At the r2SCAN with semicore states level, a Zn atom (bonded to 5 O at 1.98 to 2.34 Å) in melt-quenched amorphous InGaZnO$_{4}$ (quench rate 270 K/ps) (pristine, quenched model 5) (remark: such values missed their lab check; a learned potential made the glass) shows a quadrupole coupling C_Q of ⁶⁷Zn of -24.0 MHz. At the CCSD(T)//ωB97X-D3(BJ) level, the gas-phase ion-pair formation e⁻ + InCl(NMe3) → In(NMe3)⁺ + Cl⁻ + e⁻ (remark: not checked against measurements) shows a thermochemical threshold energy at 0 K of 5.78 eV. At the RPBE-D3//r2SCAN+rVV10 level, (benzene)(1,3-cyclohexadiene)ruthenium adsorbed on dried amorphous SiO2, with strained, exposed Si and 1.4 free OH per nm² (molecular adsorption, coverage 0.69 nm⁻²) (remark: the same calculation in r2SCAN+rVV10 missed its lab check; one small patch, and a learned potential made the glass; the surface is metastable, as it has a lower form) shows an adsorption energy (negative if bound) of -0.99 eV. At the ωB97M(2)//PBE0-D3(BJ) level, the gas-phase reaction Ti(OMe)3(OiPr) → TiH(OMe)3 + Me2CO (remark: not checked against measurements) shows a reaction enthalpy at 298 K of 198.9 kJ/mol.